Simulation summary

According to r2SCAN-D4/SMD//B3LYP-D4, Si–O bond cleavage in Si(OSiH3)F2-OSiH3 (a cluster model of SiO2) by OH⁻ in aqueous solution (1 M etchant, no further explicit water, associative path) (remark: this method missed its lab check; with so few waters the separated reactants lie too high, so the etchant seems too reactive) has a Gibbs energy of the reactant complex relative to the separated reactants (25 °C) of 14.8 kJ/mol, a Gibbs energy of the first transition state relative to the separated reactants (Si-O forms, 25 °C) of 34.0 kJ/mol, a Gibbs energy of the intermediate relative to the separated reactants (adduct, 25 °C) of -113.5 kJ/mol, a Gibbs energy of the second transition state relative to the separated reactants (Si-O breaks and H transfer, 25 °C) of -46.5 kJ/mol and a Gibbs energy of the product complex relative to the separated reactants (25 °C) of -82.0 kJ/mol.

According to optB86b-vdW, a 4-layer stack of GaSe in AbbA BccB CaaC BccB stacking (sites lettered from the bottom, anions in capitals) (remark: not checked against measurements) has a lattice constant (fixed at the lone layer's) of 3.773 Å, an electrostatic potential step (vacuum above minus below) of -23.4 mV and an out-of-plane 2D polarization (positive upward) of -0.207 pC/m.

At the PBEsol ΔSCF on r2SCAN+rVV10 geometries level, a C atom (bonded to H and 2 C; one of 4 alike) of intact adsorbed benzotriazole on OH-terminated anatase TiO2(001) (4.7 terminal OH nm⁻²) (at a coverage of 0.78/nm²) (remark: its lab check passed, but had no case like this; the real surface's full reconstruction is left out) shows a core-level C 1s binding energy (from the vacuum level of the adsorbate-free surface, calibrated to one measured line) of 290.55 eV.

According to r²SCAN, a Zn atom (bonded to 4 O; 2.83 Å from the defect) at interstitial H (charge +1; as a hydroxyl; nearest metals Zn at 2.4 Å, Zn at 2.4 Å, Zn at 2.5 Å, Zn at 2.8 Å and Zn at 2.8 Å) in amorphous indium-zinc oxide (1:5 In:Zn) (remark: not checked against measurements; a learned potential made the glass; without the cell's charged background, about 0.2 eV higher per unit of positive charge; with the core hole its sign may differ) has an initial-state Zn 1s binding-energy shift (relative to its element's mean in the defect-free film) of -0.05 eV and an initial-state Zn 1s binding-energy shift (relative to the same atom without the defect) of 0.06 eV.